Simulation summary

| Compound | Symmetry | Case | Method | Lowest Γ-point phonon frequency excluding acoustic modes (imaginary reported as negative) [cm⁻¹] |
|---|---|---|---|---|
| triclinic C18H12Br4 | P-1 | P = 8 GPa | rVV10 | 64.90 |
| In2PAs | P-3m1 | - | PET-OMat-S (machine-learned potential) | 14.38 |
| hexagonal TiMoP2 | P63/mmc | - | PET-OMat-S (machine-learned potential) | 116.0 |
| Rh2Zn3Pt3 | C222 | - | DFT-PBEsol | 67.64 |